First-principles data

r2SCAN+D3(BJ) predicts that a (010) slab of Bi1 O4 Y1 (C2/c) (11.0-Å-thick slab) has an ionization potential of 7.37 eV.
PBE0@PBE predicts that a (010) slab of ordered Ga0.75Al0.25N (Cm) (4.7-Å-thick slab) has an ionization potential of 6.72 eV.
WC predicts that a (11-20) slab of cesium dibromoiodate(I) (R-3m) (6.4-Å-thick slab) has an ionization potential of 6.21 eV.
HISS gives a 2D form of Co1 Mo1 O6 Te1 an ionization potential of 8.88 eV.
PBEsol predicts that a (001) slab of Ag2 Ge1 S4 Sr1 (I222) (7.6-Å-thick slab) has an ionization potential of 5.44 eV.
r2SCAN gives the (101) surface of Rb2PdBr4Cl2 (I4/mmm) (5.9 Å film) an ionization potential of 6.47 eV.
PBEsol predicts that a (001) slab of monoclinic lead(II) selenate (10.5-Å-thick slab) has an ionization potential of 7.54 eV.
rVV10 gives a 2D form of ordered WS1.5Te0.5 (C2/m) (1-layer) (remark: doubtful) an ionization potential of 5.93 eV.
PBEsol predicts that a (010) slab of B1 Ga1 In1 P3 (Cm) (5.5-Å-thick slab) has an ionization potential of 5.24 eV.
optB88-vdW gives a (111) slab of carbon (Fd-3m) (hydrogen-terminated film, 8.2 Å thick) an ionization potential of 4.01 eV.
HSE12s gives O_Cl in a sheet of As1 Cl1 Te1 (on 1 of 12 sublattice sites) (remark: doubtful) an ionization potential of 5.64 eV.
BLYP+D3 gives a (010) slab of Al4 As3 In1 Sb2 (Cm) (8.4-Å-thick slab) an ionization potential of 4.76 eV.
LDA gives a (11-20) slab of wurtzite gallium monophosphide (7.7-Å-thick slab) an ionization potential of 5.57 eV. Experiment gives GaP (F-43m) an ionisation energy of 6.01 eV.
PBEsol gives a (110) slab of Ag1 Bi3 Br2 O4 (Amm2) (7.8-Å-thick slab) an ionization potential of 5.14 eV.
r2SCAN gives a (11-20) slab of ordered Hg0.75Zn0.25Te (R3m) (6.8-Å-thick slab) an ionization potential of 5.19 eV.
HSE06 predicts that the (100) surface of TeSe (P212121) (9.5 Å film) has an ionization potential of 5.20 eV.
r2SCAN gives a (100) slab of ordered Mg0.5Zn0.5O (Pmma) (19.1-Å-thick slab) an ionization potential of 5.29 eV.
r2SCAN gives a (11-20) slab of As2 Hf1 Mg1 (R-3m) (7.6-Å-thick slab) an ionization potential of 4.66 eV.
rev-vdW-DF2 predicts that a 2D form of ordered Mg0.5Cd0.5I2 (P2/m) (2 layers thick) has an ionization potential of 6.44 eV.
r2SCAN gives a (10-10) slab of Al2 Ga1 P3 (P31m) (11.6-Å-thick slab) an ionization potential of 5.90 eV.
TASK gives a 2D form of Mo2 Se4 Te2 W1 (Cm) (2 layers thick) (remark: doubtful) an ionization potential of 5.45 eV.
HISS predicts that the (001) surface of MgTl2Cl4 (C2/m) (15.1 Å film) has an ionization potential of 7.16 eV.
r2SCAN predicts that a (100) slab of Al1 As5 Ga2 In2 (I-4m2) (6.2-Å-thick slab) has an ionization potential of 5.13 eV.
HISS gives a (010) slab of As4 Ca5 P4 (C2/m) (18.1-Å-thick slab) an ionization potential of 4.24 eV.